Calculated properties

* delta-Ni2Al3 (P-3m1), J ∥ [11-20] on (0001), single crystal, Fuchs-Sondheimer-type diffuse surfaces with p = 0: r2SCAN + a Boltzmann size-effect model (remark: not checked against measurements; its bulk resistivity comes from a calculation that missed its lab check) resistivity of a 5 nm wide square wire at 295 K 26.2 micro-ohm cm, resistivity of a 10 nm wide square wire at 295 K 15.5 micro-ohm cm, resistivity of a 20 nm wide square wire at 295 K 9.95 micro-ohm cm
* CsCl-type RuSi (Pm-3m), single-crystalline, (001) top surface, in-plane current with I ⟂ [100], specularity parameter p = 0 at all surfaces: r2SCAN + a Boltzmann size-effect model (remark: not checked against measurements; its bulk resistivity comes from a calculation that missed its lab check) resistivity of a 5 nm wide square wire at 295 K 35.8 micro-ohm cm, resistivity of a 10 nm wide square wire at 295 K 20.3 micro-ohm cm, resistivity of a 20 nm wide square wire at 295 K 12.3 micro-ohm cm
* B19 MoIr (Pmma), averaged over orientations, single crystal with fully diffuse surfaces: r2SCAN + a Boltzmann size-effect model (remark: not checked against measurements; its bulk resistivity comes from a calculation that missed its lab check; the phonons aren't converged) resistivity of a 5 nm wide square wire at 295 K 25.8 micro-ohm cm, resistivity of a 10 nm wide square wire at 295 K 18.4 micro-ohm cm, resistivity of a 20 nm wide square wire at 295 K 14.7 micro-ohm cm, resistivity of a 50 nm wide square wire at 295 K 12.6 micro-ohm cm
* anti-rutile Ti2N, J ∥ [010] on (101), single crystal, Fuchs-Sondheimer-type diffuse surfaces with p = 0: r2SCAN + a Boltzmann size-effect model (remark: not checked against measurements; its bulk resistivity comes from a calculation that missed its lab check) resistivity of a 5 nm wide square wire at 295 K 79.6 micro-ohm cm, resistivity of a 10 nm wide square wire at 295 K 57.9 micro-ohm cm, resistivity of a 20 nm wide square wire at 295 K 47.2 micro-ohm cm
* NiAs-type CuSn (P63/mmc), averaged over orientations, single crystal with fully diffuse surfaces: r2SCAN + a Boltzmann size-effect model (remark: not checked against measurements; its bulk resistivity comes from a calculation that missed its lab check) resistivity of a 5 nm wide square wire at 295 K 24.1 micro-ohm cm, resistivity of a 10 nm wide square wire at 295 K 15.0 micro-ohm cm, resistivity of a 20 nm wide square wire at 295 K 10.3 micro-ohm cm, resistivity of a 50 nm wide square wire at 295 K 7.54 micro-ohm cm
* C54 TiGe2 (Fddd), averaged over orientations, single crystal with fully diffuse surfaces, with a the shortest axis and c the longest: r2SCAN + a Boltzmann size-effect model (remark: not checked against measurements; its bulk resistivity comes from a calculation that missed its lab check) resistivity of a 5 nm wide square wire at 295 K 42.5 micro-ohm cm, resistivity of a 10 nm wide square wire at 295 K 28.0 micro-ohm cm, resistivity of a 20 nm wide square wire at 295 K 20.6 micro-ohm cm, resistivity of a 50 nm wide square wire at 295 K 16.3 micro-ohm cm
* MnP-type PdSi (Pnma), single-crystalline, (111) top surface, in-plane current with I ⟂ [1-10], specularity parameter p = 0 at all surfaces: r2SCAN + a Boltzmann size-effect model (remark: not checked against measurements; its bulk resistivity comes from a calculation that missed its lab check) resistivity of a 5 nm wide square wire at 295 K 48.4 micro-ohm cm, resistivity of a 10 nm wide square wire at 295 K 31.7 micro-ohm cm, resistivity of a 20 nm wide square wire at 295 K 23.5 micro-ohm cm
* Hf2PbC MAX phase, single-crystalline, (10-10) top surface, in-plane current with I ⟂ [-12-10], specularity parameter p = 0 at all surfaces: r2SCAN + a Boltzmann size-effect model (remark: not checked against measurements; its bulk resistivity comes from a calculation that missed its lab check) resistivity of a 5 nm wide square wire at 295 K 129 micro-ohm cm, resistivity of a 10 nm wide square wire at 295 K 91.0 micro-ohm cm, resistivity of a 20 nm wide square wire at 295 K 71.2 micro-ohm cm
* Mg2Ni3P (R-3m), J ∥ [-12-10] on (10-10), single crystal, Fuchs-Sondheimer-type diffuse surfaces with p = 0: r2SCAN + a Boltzmann size-effect model (remark: not checked against measurements; its bulk resistivity comes from a calculation that missed its lab check) resistivity of a 5 nm wide square wire at 295 K 62.4 micro-ohm cm, resistivity of a 10 nm wide square wire at 295 K 43.5 micro-ohm cm, resistivity of a 20 nm wide square wire at 295 K 34.0 micro-ohm cm
* D022 Al3Hf (I4/mmm), (110) top surface, current in that plane and perpendicular to [1-11], single crystal with fully diffuse surfaces, D022 structure: r2SCAN + a Boltzmann size-effect model (remark: not checked against measurements; its bulk resistivity comes from a calculation that missed its lab check) resistivity of a 5 nm wide square wire at 295 K 33.9 micro-ohm cm, resistivity of a 10 nm wide square wire at 295 K 21.8 micro-ohm cm, resistivity of a 20 nm wide square wire at 295 K 15.5 micro-ohm cm
* SrAu5 (P6/mmm), (10-11) top surface, current in that plane and perpendicular to [-12-10], single crystal with fully diffuse surfaces: r2SCAN + a Boltzmann size-effect model (remark: not checked against measurements; its bulk resistivity comes from a calculation that missed its lab check) resistivity of a 5 nm wide square wire at 295 K 46.6 micro-ohm cm, resistivity of a 10 nm wide square wire at 295 K 30.6 micro-ohm cm, resistivity of a 20 nm wide square wire at 295 K 22.9 micro-ohm cm
* Pt2CuIn (P4/mmm), J ∥ [001] on (110), single crystal, Fuchs-Sondheimer-type diffuse surfaces with p = 0: r2SCAN + a Boltzmann size-effect model (remark: not checked against measurements; its bulk resistivity comes from a calculation that missed its lab check) resistivity of a 5 nm wide square wire at 295 K 23.1 micro-ohm cm, resistivity of a 10 nm wide square wire at 295 K 14.3 micro-ohm cm, resistivity of a 20 nm wide square wire at 295 K 9.73 micro-ohm cm